Calculated properties

According to GGA-PBEsol, P substituting for Te (site 5 of 6) in ZnCdTe2 (P3m1) (1 in 18) has a calculated largest energy gap near the Fermi level of 0.698 eV and a calculated energy of the lowest unoccupied state relative to the highest occupied state of 0.000 eV.